DFT results

[r2SCAN meta-GGA] Al1 Ga1 O4 Si1 (space group Pna2₁), (210) facet: surface energy σ = 0.7 J/m2
[r2SCAN meta-GGA] Ag2 Cd1 Ge1 S4 (space group Pna2₁), (210) facet: surface energy σ = 0.3 J/m2
[r²SCAN+rVV10] B1 S1 (space group R3m), (0001) facet: surface energy σ = 0.1 J/m2
[r2SCAN meta-GGA] hexagonal Ni₃N, (202̄1) facet, no spin: surface energy σ = 1.8 J/m2
[r²SCAN+rVV10] Ag2 Cd1 Mg2 Se4 (space group R3̄m), (101̄7) facet: surface energy σ = 0.5 J/m2
[r²SCAN+rVV10] Cs3RbTe3S3 (space group P1), (01-1) surface: surface energy σ = 0.3 J/m2
[r2SCAN meta-GGA] Ag1 Cd1 Pd2 (space group I4/mmm), (112) facet: surface energy σ = 1.2 J/m2
[r2SCAN meta-GGA] Ag2 Au1 Ir1 S4 (space group Pbam), (021) facet: surface energy σ = 0.8 J/m2
[r²SCAN+rVV10] Se1 Te1 Ti1 (space group P3m1), (0001) facet: surface energy σ = 0.2 J/m2
[r²SCAN+rVV10] zinc-blende CuCl (space group F4̄3m), (210) facet (remark: perhaps lowered by a distortion): surface energy σ = 0.3 J/m2
[r2SCAN meta-GGA] ZnSiSb2 (space group I-42d), (101) surface: surface energy σ = 0.6 J/m2
[r2SCAN meta-GGA] In2 O5 Ti1 (space group Pnma), (203) facet: surface energy σ = 1.2 J/m2
[r²SCAN+rVV10] Sb1 Te5 (space group P2/m), (101̄) facet (remark: perhaps lowered by a distortion): surface energy σ = 0.4 J/m2
[r2SCAN meta-GGA] Al1 Ga1 Ge3 Os3 (space group P4̄), (001) facet: surface energy σ = 2.2 J/m2
[r²SCAN+rVV10] Ag6 Ge3 P12 Si4 Sn3 (space group Cm), (211̄) facet: surface energy σ = 1.0 J/m2
[r2SCAN meta-GGA] Nb2Zn3Ga3 (space group Fmmm), (111) surface: surface energy σ = 1.2 J/m2
[r2SCAN meta-GGA] Cu1 Pd2 Sn1 (space group P4/mmm), (112) facet: surface energy σ = 1.2 J/m2
[r2SCAN meta-GGA] NaMgCl3 (space group Pnma), (010) surface, another cut: surface energy σ = 0.4 J/m2
[r²SCAN+rVV10] S1 Tl2 (space group P3̄m1), (0001) facet: surface energy σ = 0.2 J/m2
[r2SCAN meta-GGA] Ag1 Zn3 (space group P6₃/mmc), (0001) facet: surface energy σ = 0.9 J/m2
[r2SCAN meta-GGA] Cd1 Mg2 Sb6 Sr3 Zn3 (space group P31m), (112̄1) facet: surface energy σ = 0.4 J/m2
[r²SCAN+rVV10] As4 O12 Si3 (space group C2), (100) facet (remark: perhaps lowered by a distortion): surface energy σ = 0.9 J/m2
[r2SCAN meta-GGA] Ge3 N5 Nb1 (space group P3̄m1), (0001) facet: surface energy σ = 0.1 J/m2
[r²SCAN+rVV10] Ge1 In1 S1 (space group P3m1), (101̄5) facet (remark: perhaps lowered by a distortion): surface energy σ = 0.6 J/m2
[r2SCAN meta-GGA] Al1 Pt1 Sc1 (space group Pnma), (201) facet: surface energy σ = 1.6 J/m2
[r2SCAN meta-GGA] Mg5 Pd1 Si1 (space group P4/mmm), (112) facet: surface energy σ = 0.9 J/m2
[r2SCAN meta-GGA] LiPdGa (space group P-3m1), (10-13) surface: surface energy σ = 1.1 J/m2
[r2SCAN meta-GGA] Al3 Au9 Sm2 (space group C2/c), (111) facet: surface energy σ = 1.1 J/m2
[r2SCAN meta-GGA] O6 Sn2 Th1 (space group Pca2₁), (120) facet: surface energy σ = 1.5 J/m2
[r2SCAN meta-GGA] Be1 Ni1 P1 (space group F4̄3m), (331) facet, no spin: surface energy σ = 1.5 J/m2
[r2SCAN meta-GGA] Mn3 Ni2 Zn1 (space group P3̄m1), (101̄3) facet: surface energy σ = 1.8 J/m2
[r2SCAN meta-GGA] Ca2 Pd2 Zn1 (space group Immm), (011) facet: surface energy σ = 0.9 J/m2